Computed values

InSbAl$_2$N$_4$ in Pm, monoclinic; PET-MAD-S 1.6 (machine-learned potential); G$_H$ 35.81 GPa; E$_{VRH}$ 98.85 GPa; isotropic Poisson ratio (VRH) 0.380; aggregate compressional wave velocity V$_P$ 5.875 km s⁻¹; transverse acoustic velocity v$_T$ in polycrystalline form 2.581 km s⁻¹; θ$_D$ from the mean sound velocity 365.4 K